First-principles data

Formula	Symmetry	System	Functional	Result
In₄GaP₂As₃	#8	-	PET-OMAD-S (machine-learned potential)	polycrystalline shear modulus in the Voigt-Reuss-Hill approximation 28.25 GPa; E_VRH 73.16 GPa; Poisson's ratio (Voigt–Reuss–Hill average) 0.295; theoretical Vickers hardness (Hv, empirical model) 4.266 GPa; polycrystalline longitudinal sound velocity 4.307 km/s; isotropic aggregate VS 2.323 km/s
LiTaS₃	#62	+2% biaxial strain in the (010) plane	OFR2	calculated band-gap energy 0.8 eV
sodium hexafluorohafnate	#162	-	DFT (PBEsol)	min. optical phonon freq. at Γ (imag. as negative) 73.81 cm-1; ⟨ε∞⟩ 2.061; long-wavelength refractive index n∞ averaged over polarisation directions 1.435; signed birefringence (nε − nω) 0.006
Al₅Sn₂	#12	-	DFT (PBEsol)	V/N 20 Å^3/atom